First-principles data

Crystal	System	Theory	Remark	Passivation reaction energy (negative if exothermic) exchanging atoms with fcc Al and Si (Fermi level at mid-gap of Si) [eV]
Si dangling bond (backed by two O and one Si) with Al in place of the Si near the interface of SiO2 on Si(001) (model 2)	0.9 Å into the amorphous SiO2 from interface 1	HISS	one site in one model; the defect moves or rebonds away from this site; a hybrid's energy for a metal is a doubtful reference; not checked against measurements	-1.44